First-principles data

According to r²SCAN on r²SCAN+rVV10 geometries, a Cl atom (bonded to 2 Zr of the surface) of the adsorbed product of the step MoO2Cl2 → MoO2Cl* + Cl* on clean monoclinic ZrO₂(1̄11) slab (surface concentration Γ = 0.75 nm⁻²) (remark: the product may have lower forms) has a Cl Bader charge (ground state) of -0.71 e, a Bader charge on core-ionised Cl, counting the hole's positive charge of 0.02 e and a number of electrons gained by the adsorbate on core-hole formation from Bader analysis, which overestimates the charge transfer of 0.22.
At the r²SCAN+rVV10 level, initially clean a-Al₂O₃ after O → 2 Cl exchange at 7.2 O sites per nm² (lateral cell area of 1.11 nm²) (remark: a rebuilt layer, which a real surface needn't reach; one patch of a glass that a learned potential made) shows a ⟨q_Bader⟩ before modification, surface Al sites taking up 2 added Cl of 2.57 e, a mean Bader charge of surface Al bonded to 2 added Cl, after modification of 2.54 e, an initial mean bond distance to back-bonded O neighbors, intact bonds, for surface Al that takes up 2 added Cl of 1.809 angstrom and an average length of the unbroken Al–O back bonds after surface modification, for surface Al atoms with 2 added Cl attached of 1.801 angstrom.
At the CCSD(T)//ωB97X-D3(BJ) level, the gas-phase dissociative ionization e⁻ + SiMe3I → SiMe3⁺ + I + 2 e⁻ (remark: not checked against measurements) shows a thermochemical reaction threshold ΔE(0 K) of 9.73 eV.
According to r²SCAN+rVV10//rev-vdW-DF2, the reaction Al(CH3CH(CH2)CH3)2Cl* → Al(CH3CH(CH2)CH3)Cl* + CH3CH(CH2)CH3* on Al/Sc-terminated Al3Sc(111) (remark: this method puts whole depositions too far uphill) has a ΔE_rxn (species adsorbed separately) of -0.10 eV.
According to DFT-r2SCAN, an O atom (bonded to 2 In and 1 Zn at 1.90 to 2.15 Å) in amorphous phase of In-Ga-Zn-O with 2:1:1 cation stoichiometry (melt-quench model no. 2, without defects) (remark: such values missed their lab check; a learned potential made the glass) has a ¹⁷O quadrupolar coupling constant C_Q of 2.53 MHz and an asymmetry η_Q of the quadrupole coupling tensor of 0.76.
According to r²SCAN+rVV10, one Ne atom in hydrogenated amorphous silicon nitride (SiN:H) with 20% H (modelled as Si44N62H26) (at one cell's bottleneck, in a ring of 8 Si and 8 N atoms, centred 1.87 Å from the nearest atom of the undisturbed glass, closest contact Ne to H 2.12 Å, at the transition state) (remark: the glass is a bond-switching model; the barrier is only a lower bound for its path; the top is approximate, as no saddle converged) has an ω_harm of the guest (highest mode, fixed host) of 320 cm-1 and an ω_harm of the guest (2nd highest mode, fixed host) of 250 cm-1.
At the detailed balance with unit sticking on optB88-vdW//rev-vdW-DF2 level, N2O adsorbed on Cu(111) (remark: the same calculation in rev-vdW-DF2 missed its lab check on binding energies) shows a log10 k_des (s⁻¹) at 200 °C of 12.3, a log10 k_des (s⁻¹) at 300 °C of 12.5 and a log10 k_des (s⁻¹) at 400 °C of 12.6.
According to DFT-r2SCAN, a Ga atom (bonded to 4 O; 3.52 Å from the defect) at an O vacancy (charge 0; the missing O was bonded to 3 Ga; nearest metals Ga at 1.6 Å, Ga at 1.8 Å, Ga at 2.4 Å, Zn at 2.7 Å and Ga at 3.5 Å) in amorphous phase of In-Ga-Zn-O with 1:2:1 cation stoichiometry (remark: not checked against measurements; a learned potential made the glass; with the core hole its sign may differ) has a ΔE_B(Ga 1s, initial state) with respect to the pristine-film Ga average of 0.08 eV and an initial-state ΔBE(Ga 1s) vs. the same atom without the defect of 0.25 eV.